Calculated properties

formula  case  functional  remark  result
amorphous In-Zn-O with In:Zn = 1:5  O atom (neighbours Zn at 2.02 Å (which has 5 O), Zn at 2.05 Å (5 O), In at 2.20 Å (6 O), In at 2.26 Å (5 O)), melt-quench model no. 2, without defects, 1 eV smearing, energy calibration from the experimental ZnO peak position  r²SCAN with half a core hole  not checked against measurements; a learned potential made the glass  O K-edge XAS peak cross-section (1st of 2 peaks) 1.08 Mb; O K-edge absorption cross section at the 2nd of 2 peaks 1.00 Mb
amorphous In-Ga-O with In:Ga = 2:1  O atom (of a hydroxyl; neighbours In at 2.17 Å (which has 6 O), In at 2.19 Å (6 O), In at 2.24 Å (6 O); H at 1.013 Å; 1.01 Å from the defect) at interstitial H (charge +1; as a hydroxyl; nearest metals In at 2.4 Å, In at 2.6 Å, In at 2.7 Å, In at 2.7 Å and Ga at 2.9 Å), broadening = 1 eV, energy calibrated to expt. ZnO peak  r²SCAN with a full core hole  not checked against measurements; a learned potential made the glass  O K-edge XAS peak cross-section (1st of 4 peaks) 0.71 Mb; O K-edge absorption cross section at the 2nd of 4 peaks 1.17 Mb; absolute height of the 3rd of 4 oxygen K-edge absorption peaks 1.21 Mb; absolute height of the 4th of 4 oxygen K-edge XAS peaks 0.30 Mb